Simulation summary

At the r²SCAN ΔSCF on r²SCAN+rVV10 geometries level, a surface Ir atom (bonded to 9 Ir, and to Cl of the adsorbate; 0.1 Å above the adsorbate-free surface's top heavy atom) beside intact adsorbed MoO2Cl2 on bare (111)-oriented iridium surface (adsorbate coverage of 0.98 per nm²) (remark: its lab check passed, but had no case like this; partly dissociated, with a bond stretched by over 18%; at best metastable, as a reacted form is lower) shows an Ir 4f7/2 binding energy (referenced to the Fermi level, calibrated to one measured line) of 60.63 eV, an iridium 4f7/2 core-electron binding energy shift (ΔCEBE) from the same level in the substrate of -0.18 eV, an initial-state Ir 4f7/2 chemical shift referenced to the substrate signal of -0.22 eV and a screening component of the substrate-referenced iridium 4f7/2 binding-energy shift of 0.04 eV.